Calculated properties

Crystal & Symmetry & System & Theory & Strain-induced change in total energy [meV per atom] & Mean in-plane stress σ_∥ (positive = tensile) [GPa] \\
\hline
magnesium orthovanadate & Cmce & -1% (001) biaxial strain & PET-MAD-S 1.6+D3(BJ) (machine-learned potential) & 1.628 & -2.414 \\